Computed values

RPBE on r2SCAN+rVV10 geometries gives one Cd atom on free-standing monolayer h-BN with a 21.8° tilt boundary of pentagons and heptagons, with B-B bonds (remark: not checked against measurements) an activation energy for passing through the sheet from above, starting from the landing site of 7.56 eV and a bottom-to-top penetration barrier (Eb) from the as-landed adsorbed state of 7.54 eV.

B2GP-PLYP-D3(BJ)//ωB97X-D3(BJ) predicts that the gas-phase dissociative electron attachment e⁻ + IrOBr2 → IrBr2⁻ + O (remark: not checked against measurements; includes a large, rough spin-orbit shift) has a thermochemical reaction threshold ΔE(0 K) of 1.52 eV.

r2SCAN gives a Zn atom (bonded to 4 O; 3.62 Å from the defect) at interstitial H (charge -1; as H on metal; nearest metals In at 1.8 Å, In at 1.9 Å, Ga at 3.1 Å, Ga at 3.2 Å and Zn at 3.4 Å) in glassy InGaZnO₄ (remark: not checked against measurements; a learned potential made the glass; usually not the lowest form at this charge; includes a lasting rearrangement of the glass; without the cell's charged background, about 0.2 eV higher per unit of positive charge; with the core hole its sign may differ) an initial-state zinc 1s core-electron binding energy minus its mean value in the film without defects of 0.10 eV and a ΔEB(Zn 1s, initial state) with respect to the same site in the defect-free cell of -0.43 eV.

PBEsol on HSE06 geometries predicts that a carbon interstitial defect paired with a carbon interstitial defect in diamond cubic Si (charge -1, spin 1/2, about Cs symmetry, nucleus: C with 3 Si at 1.77 to 1.81 Å, part of the defect, 2.66 Å from the atom with the most spin) has an A_iso(¹³C) of -0.69 MHz, a ¹³C anisotropic hyperfine parameter b (A∥ = a + 2b) of -0.85 MHz and a net spin within the atom's Voronoi cell of 0.015 electrons.